Formula	Method	Remark	Rh-C bond length in the transition state (breaking bond) [Å]	TS imaginary mode frequency with a frozen slab (absolute value) [cm^-1]	net QTAIM charge on the adsorbate in the transition state [e]	E$_{ZPE}$(TS) − E$_{ZPE}$(IS) [eV]
reaction Rh(EtCp)(CO)2* → Rh(EtCp)(CO)* + CO* on Rh(111)	rev-vdW-DF2	it probably has a faster way to split	2.46	122	-0.04	-0.03
Rh(C$_2$H$_5$)F$_3$* → RhF$_3$* + C$_2$H$_5$* on Al/Rh-terminated RhAl(110)	rev-vdW-DF2	-	2.82	148	-2.01	-0.07